Computed values

1. argutite (germanium dioxide), Fe replacing Ge (Fe_Ge), charge -1, spin 5/2, about D2h symmetry, nucleus: Ge with 6 O at 1.83 to 1.92 Å, 3.44 Å from the atom with the most spin, mean of 4 alike: DD-PBE0 on HSE06 geometries quadrupole coupling eQVzz/h of ⁷³Ge 27.1 MHz, net spin on the atom (in its Voronoi cell) 0.003 electrons